Simulation summary

| Compound | Space group | System | Functional | Remark | Result |
|---|---|---|---|---|---|
| L12 Ni₃Al | - | ε_biax = +2% in the (001) plane | EAM (force field) | - | energy relative to the unstrained structure 2.262 meV/atom; mean in-plane normal stress in the tension-positive convention 0.913 GPa |
| CrAu₅ | C2/m | +2% strain along [001], no Poisson relaxation | DFT-PBEsol | - | magnetization M 0.00 μB per atom |
| Y₂TaN₃O | Immm | fixed La₂TaN₃O cell | DFT-PBEsol | - | direction-averaged hole mass m_h (harmonic mean) 0.286 m0 |
| montroydite (HgO) | Pnma | - | DD-r2SCANH | - | calculated minimum direct band gap 2.902 eV; median optical excitation energy 7.114 eV |
| CoPd₄Ni₂Cu | P4mm | - | DFT-PBEsol | - | a 2.671 Å; c-axis lattice parameter 14.28 Å; mass density 10.84 g cm⁻³; average nearest-neighbor distance ⟨d_NN⟩ 2.589 Å; minimum distance from Pd to its nearest neighbors 2.581 Å; d_max from Pd to its first coordination shell 2.671 Å |
| Ca₂AlNbO₆ | Fm3̄m | fixed Sr₂AlNbO₆ cell | BEEF-vdW | - | compression modulus 140 GPa |
| Fe₂Pd₂Ni₅ | C2/m | ε_biax = -1.5% in the (010) plane | DFT (r2SCAN) | - | magnetization M 1.15 μB per atom |
| PbHg2SSe2 | P3m1 | - | r2SCAN+rVV10 | - | calculated bandgap energy 0.00 eV |
| NbW₃S₄Se₄ | Imm2 | +3% uniaxial deformation along [001] | rVV10 | - | N(E) within ~0.4 eV of E_F 0.335 states/eV per atom; energy relative to the unstrained structure 9.383 meV/atom; σ (uniaxial, tension positive) 4.740 GPa |
| Al3In2As2Sb3 | Cm | - | DFT-PBEsol | - | CBM effective mass 0.05 m0 |
| Li₄SnSiS₆ | P1 | +3% uniaxial deformation along [100] | PET-OMAD-S (machine-learned potential) | - | volume per atom 20.6 Å³/atom |
| CaPbTe₂ | P4/mmm | - | WC | - | strong-absorption onset (α = 10 μm⁻¹) 1.471 eV; 589 nm reflectivity 62.50 %; index of refraction n for 589 nm light 4.298; extinction coefficient κ (λ = 589 nm) 4.217; index of refraction n for 193 nm light 1.075; extinction coefficient κ (λ = 193 nm) 1.889 |
| MnCo₂In₃ | P4/mmm | - | DFT-PBEsol | - | N(E) within ~0.2 eV of E_F 0.601 states/eV per atom; electron spin polarization in an energy window around E_F -20.72 %; modulus of rigidity (Hill average) 54.10 GPa; Young's modulus (Voigt–Reuss–Hill average) 141.3 GPa; elastic stiffness constant C11 178.7 GPa; elastic stiffness constant C12 81.95 GPa |
| SrLaSn4 | P2/m | - | hybrid DFT (HSE06) | doubtful | N(E) within ~0.2 eV of E_F 0.383 states/eV per atom |
| Hg₂ZnSb₂ | P3m1 | - | DFT-PBEsol | - | wavenumber of the lowest-lying optical phonon at the Brillouin zone centre (negative if imaginary) 34.09 cm-1 |
| Ti₆IrCu | I4/mmm | - | DFT (LDA) | - | N(E) within ~0.2 eV of E_F 1.004 states/eV per atom |